RPBE predicts that Pt3YP(111) (P4mm) has an adsorption energy of H by RPBE of -0.18 eV.
RPBE gives the (001) surface of MnFe2Ge3 (Cmmm) an adsorption energy of H by RPBE of -0.67 eV, an adsorption energy of Cl by RPBE of -1.02 eV and an adsorption energy of H less that of Cl by RPBE of 0.35 eV.
RPBE predicts that Ni3Mg2Si(10-11) (R-3m) has an adsorption energy of H by RPBE of -0.59 eV, an adsorption energy of S by RPBE of -2.26 eV and an adsorption energy of H less that of S by RPBE of 1.67 eV.
RPBE gives Pd2Mg4Y(110) (P42/mnm) an adsorption energy of H by RPBE of -0.25 eV, an adsorption energy of CO by RPBE of -0.979 eV and an adsorption energy of H less that of CO by RPBE of 0.73 eV.
RPBE gives AgPd6Ta(112) (P4/mmm) an adsorption energy of H by RPBE of -0.50 eV.
RPBE gives MnBa2O4(001) (Pnma) (slab: large) (remark: relaxed again into space group P2_1/c, with a volume 10% larger than its try's) an adsorption energy of H by RPBE of -0.12 eV.
RPBE predicts that Al5Co6Fe(010) (Cmmm) (slab: large) has an adsorption energy of H by RPBE of -0.439 eV, an adsorption energy of CO by RPBE of -1.73 eV and an adsorption energy of H less that of CO by RPBE of 1.29 eV.
RPBE predicts that Al2Co3Fe(01-12) (P-3m1) (slab: large) has an adsorption energy of H by RPBE of -0.64 eV, an adsorption energy of N by RPBE of -0.61 eV and an adsorption energy of H less that of N by RPBE of -0.03 eV.
RPBE gives Au2CdGeTe2Se2(101) (C2) (remark: relaxed again to an a axis 10% longer than its try's) an adsorption energy of H by RPBE of -0.04 eV.
RPBE gives CoV2(110) (I4/mmm) (slab: large) an adsorption energy of H by RPBE of -0.66 eV, an adsorption energy of S by RPBE of -2.71 eV and an adsorption energy of H less that of S by RPBE of 2.05 eV.
RPBE predicts that the (10-14) surface of YHfN2 (R-3m) has an adsorption energy of H by RPBE of -0.126 eV.
RPBE gives AgCu7(111) (Fm-3m) (remark: relaxed again to a volume 8% larger than its try's) an adsorption energy of H by RPBE of -0.13 eV, an adsorption energy of OH by RPBE of 0.29 eV and an adsorption energy of H less that of OH by RPBE of -0.42 eV.